At the r2SCAN meta-GGA level, ordered Ba1.5Sr0.5MgTeO6 in R3m, rhombohedral shows a total (electronic + ionic) dielectric constant of 15.4.
At the r2SCANh level, AgYTe2 in P-42_1m, tetragonal shows a total (electronic + ionic) dielectric constant of 16.4.
According to PBE0, Sn3Ba2O8 in C2/m, monoclinic has a total (electronic + ionic) dielectric constant of 9.9.
According to r2SCAN meta-GGA, Al2Cd3Ge3O12 garnet has a total (electronic + ionic) dielectric constant of 10.9.